Simulation summary

With r2SCAN+rVV10, we obtain for one H2 molecule in amorphous GeSe2 (at one cell's bottleneck, centred 2.59 Å from the nearest atom of the undisturbed glass, closest contact H to Se 2.77 Å) (remark: a learned potential made the glass) a length of the hop over the barrier of 4.5 Å, a largest net move of an atom of the glass in the hop over the barrier of 0.5 Å, a barrier of that single hop from its shallower side (at coarser settings) of 0.27 eV and a barrier of that single hop from its deeper side (at coarser settings) of 0.34 eV.

With r2SCAN+rVV10, we obtain for one Ne atom in amorphous ZrSiO4 network (at one cell's bottleneck, in a ring of 5 Zr, 4 Si and 9 O atoms, centred 2.06 Å from the nearest atom of the undisturbed glass, closest contact Ne to O 2.34 Å) (remark: a learned potential made the glass) a length of the hop over the barrier of 5.2 Å, a largest net move of an atom of the glass in the hop over the barrier of 0.1 Å, a barrier of that single hop from its shallower side (at coarser settings) of 0.76 eV and a barrier of that single hop from its deeper side (at coarser settings) of 0.79 eV.

With r2SCAN+rVV10, we obtain for one HCl molecule in amorphous TiSi2O6 (at one cell's bottleneck, in a ring of 1 Ti, 7 Si and 8 O atoms, centred 1.76 Å from the nearest atom of the undisturbed glass, closest contact H to O 1.69 Å) (remark: a learned potential made the glass; bonds of the glass change; for the intact gas, which may also react with the glass; counted from a lower form of the glass) a length of the hop over the barrier of 4.2 Å, a largest net move of an atom of the glass in the hop over the barrier of 0.8 Å, a barrier of that single hop from its shallower side (at coarser settings) of 1.28 eV and a barrier of that single hop from its deeper side (at coarser settings) of 1.41 eV.

With r2SCAN+rVV10, we obtain for one NO molecule in amorphous SiOCN (hydrogen content 11 at.%, cell composition Si40O40N18C10H14) (at one cell's bottleneck, in a ring of 8 Si, 2 C, 1 N and 5 O atoms, centred 1.96 Å from the nearest atom of the undisturbed glass, closest contact N to H 2.33 Å) (remark: the glass is a bond-switching model; the search can miss sites where the gas takes an electron or reacts) a length of the hop over the barrier of 4.6 Å, a largest net move of an atom of the glass in the hop over the barrier of 0.5 Å, a barrier of that single hop from its shallower side (at coarser settings) of 0.37 eV and a barrier of that single hop from its deeper side (at coarser settings) of 0.90 eV.

Calculations on one triplet O2 molecule in amorphous Hf2Si2O5N2 network (at one cell's bottleneck, in a ring of 6 Si, 4 N and 2 O atoms, centred 2.14 Å from the nearest atom of the undisturbed glass, closest contact O to O 2.30 Å) with r2SCAN+rVV10 (remark: a learned potential made the glass; the search can miss sites where the gas takes an electron or reacts; for the intact gas, which may also react with the glass) yield a length of the hop over the barrier of 3.7 Å, a largest net move of an atom of the glass in the hop over the barrier of 0.5 Å, a barrier of that single hop from its shallower side (at coarser settings) of 0.64 eV and a barrier of that single hop from its deeper side (at coarser settings) of 1.04 eV.

Calculations on one triplet O2 molecule in non-crystalline SiOₓ of composition x = 1.5 (Si44O66 cell) (at one cell's bottleneck, in a ring of 6 Si and 6 O atoms, centred 1.99 Å from the nearest atom of the undisturbed glass, closest contact O to O 2.37 Å) with r2SCAN+rVV10 (remark: the glass is a bond-switching model; the search can miss sites where the gas takes an electron or reacts) yield a length of the hop over the barrier of 6.7 Å, a largest net move of an atom of the glass in the hop over the barrier of 0.1 Å, a barrier of that single hop from its shallower side (at coarser settings) of 1.38 eV and a barrier of that single hop from its deeper side (at coarser settings) of 1.39 eV.

With r2SCAN+rVV10, we obtain for one Kr atom in amorphous Nb2O5 network (at one cell's bottleneck, in a ring of 7 Nb and 7 O atoms, centred 1.97 Å from the nearest atom of the undisturbed glass, closest contact Kr to O 2.72 Å) (remark: a learned potential made the glass; bonds of the glass change) a length of the hop over the barrier of 2.3 Å, a largest net move of an atom of the glass in the hop over the barrier of 2.3 Å, a barrier of that single hop from its shallower side (at coarser settings) of 0.61 eV and a barrier of that single hop from its deeper side (at coarser settings) of 2.40 eV.

Calculations on one Ar atom in amorphous CaMgSi2O6 network (at one cell's bottleneck, in a ring of 2 Mg, 4 Si and 6 O atoms, centred 1.27 Å from the nearest atom of the undisturbed glass, closest contact Ar to O 2.69 Å) with r2SCAN+rVV10 (remark: a learned potential made the glass; bonds of the glass change; the top is approximate, as no saddle converged) yield a length of the hop over the barrier of 4.6 Å, a largest net move of an atom of the glass in the hop over the barrier of 0.8 Å, a barrier of that single hop from its shallower side (at coarser settings) of 1.01 eV and a barrier of that single hop from its deeper side (at coarser settings) of 1.92 eV.

With r2SCAN+rVV10, we obtain for one Ne atom in amorphous InGaZnO4 (at one cell's bottleneck, in a ring of 2 Ga, 1 In, 2 Zn and 5 O atoms, centred 0.91 Å from the nearest atom of the undisturbed glass, closest contact Ne to Zn 2.15 Å) (remark: a learned potential made the glass; bonds of the glass change; the top is approximate, as no saddle converged) a length of the hop over the barrier of 2.7 Å, a largest net move of an atom of the glass in the hop over the barrier of 1.6 Å, a barrier of that single hop from its shallower side (at coarser settings) of 0.04 eV and a barrier of that single hop from its deeper side (at coarser settings) of 1.66 eV.

With r2SCAN+rVV10, we obtain for one He atom in non-crystalline SiOₓ of composition x = 1.75 (Si40O70 cell) (at one cell's bottleneck, in a ring of 7 Si and 7 O atoms, centred 2.07 Å from the nearest atom of the undisturbed glass, closest contact He to O 2.28 Å) (remark: the glass is a bond-switching model) a length of the hop over the barrier of 5.0 Å, a largest net move of an atom of the glass in the hop over the barrier of 0.1 Å, a barrier of that single hop from its shallower side (at coarser settings) of 0.35 eV and a barrier of that single hop from its deeper side (at coarser settings) of 0.42 eV.